Simulation summary

PBEsol run on RbMgAgTe2 (I-4m2, no. 119), [001] axis strained uniaxially by +1% finished: static dielectric constant ε0 = 12
PBEsol run on CaBi2O4 (C2/m, no. 12) finished: static dielectric constant ε0 = 27
PBEsol run on Ba3SrHf2S8 (C2, no. 5) finished: static dielectric constant ε0 = 10
r2SCAN run on Rb2Po (I4/mmm, no. 139) finished: static dielectric constant ε0 = 6
r2SCAN run on Li2O (Fm-3m), +4.5% shear strain between [001] and [110] finished: static dielectric constant ε0 = 7; vs lab value: unstrained Li2O (Fm-3m): static permittivity = 8.1 (single crystal, 298 K)
r²SCAN+D4 run on ordered In0.2Ga0.8As (I-4m2, no. 119) (remark: doubtful) finished: static dielectric constant ε0 = 14
PBEsol run on RbScSbH (P3m1, no. 156) finished: static dielectric constant ε0 = 10
PBEsol run on delafossite YCuO2 (R-3m, no. 166), (11-20) biaxial strain, ε = -1% finished: static dielectric constant ε0 = 11
r2SCAN run on Fr2Cs6Te3Se (Fmm2, no. 42) finished: static dielectric constant ε0 = 6
r²SCAN+D3(BJ)-ATM run on ordered Ba0.5Sr0.5Te (R-3m, no. 166) finished: static dielectric constant ε0 = 11
r2SCAN run on K2Ba2BiSb (P-4m2, no. 115), (100) biaxial strain, ε = -0.75% finished: static dielectric constant ε0 = 9
r2SCAN run on LaPtAsO6 (P312) finished: static dielectric constant ε0 = 14
r2SCAN run on BaZnTiSe4 (P4/nbm, no. 125) finished: static dielectric constant ε0 = 8
PBEsol run on NaLuBi2O6 (R3) (remark: doubtful) finished: static dielectric constant ε0 = 22
PBEsol run on HfSnSi2O8 (I-4m2) finished: static dielectric constant ε0 = 12
r2SCAN run on GaScAl2N4 (Cm, no. 8) finished: static dielectric constant ε0 = 32